According to PBE, C<sub>6</sub>Hf<sub>5</sub>Sn (space group P-62m, no. 189) (remark: doubtful: the cell and its end members may not have kept one structure) has an energy of mixing ΔE<sub>mix</sub> (reference states: SnC and HfC, both in space group P63mc) of 104.8 meV/atom.